zinc blende AlN co-doped with 8.33% In and 8.33% Lu on the cation sites, relaxed lattice parameters and positions (zero stress), one Al40In4Lu4N48 SQS, no configurational averaging; HSE06 on r²SCAN+rVV10 geometries (remark: this method missed its lab check); computed electronic band gap (counting any defect levels): 4.26 eV
perovskite SrHfO3 with 2 Nd for Sr and 1 Sr vacancy in 8 formula units, lowest arrangement found, stress-free, space group Pm; HSE06 on r²SCAN+rVV10 geometries (remark: not checked against measurements; 4f levels left out); computed electronic band gap: 5.88 eV
tetragonal (P42/nmc) phase of Hf0.75Zr0.25O2 doped with Ba on 6.25% of cation sites, with 3.12% of the O sites vacant for charge compensation, relaxed lattice parameters and positions (zero stress), one Hf23Zr7Ba2O62 SQS, no configurational averaging; PBEsol (remark: not checked against measurements; the tetragonal cell is distorted, and is tetragonal only on average); computed electronic band gap (counting any defect levels): 3.96 eV
rock-salt ZnO with 12.5% Ga substitution and 6.25% compensating cation vacancies (both per cation site), relaxed lattice parameters and positions (zero stress), one Zn39Ga6O48 SQS, no configurational averaging; r2SCAN (remark: the same calculation in HSE06 missed its lab check); computed electronic band gap (counting any defect levels): 1.65 eV